At the hybrid DFT (HSE06) level, BaPbLu4O8 in No. 38 (+1.5% biaxial strain in the (001) plane) shows a computed E_g^dir of 4.194 eV.
According to hybrid DFT (HSE06), Sc3InN4 in No. 123 has a computed E_g^dir of 1.391 eV.
At the hybrid DFT (HSE06) level, LaAgF4 in No. 123 shows a computed E_g^dir of 4.876 eV and a median optical transition energy of 13.75 eV.
At the HSEsol level, NaLiCdO2 in No. 12 (+0.75% biaxial strain in the (001) plane) shows a computed E_g^dir of 2.431 eV, a strain energy E_s of 0.597 meV/atom and a mean biaxial stress (tension positive) of 1.004 GPa.
According to r²SCAN+D3(BJ)-ATM, Bi2Si2O7 in No. 12 has a computed E_g^dir of 2.821 eV.
At the HISS level, In3P2As in Pmn21 shows a computed E_g^dir of 1.261 eV.
According to DD-r²SCANH+SOC, RbNaZnS2 in No. 15 has a computed E_g^dir of 4.540 eV.
At the DD-r²SCANH level, Sc3AsSe3Te3 in No. 160 shows a computed E_g^dir of 1.196 eV.
At the hybrid DFT (HSE06) level, In4AlP3Sb2 in Imm2 (at 8 GPa) shows a computed E_g^dir of 1.088 eV.
According to DFT-PBEsol, YAgS2 in P-3m1 (on the lattice of YAgSe2) has a computed E_g^dir of 1.770 eV.
According to hybrid DFT (HSE06), Cd4Hg2S4TeSe in P1 (+1.5% biaxial strain in the (001) plane) has a computed E_g^dir of 1.115 eV.
According to hybrid DFT (HSE06), Na2Li4PSb in No. 25 has a computed E_g^dir of 1.115 eV.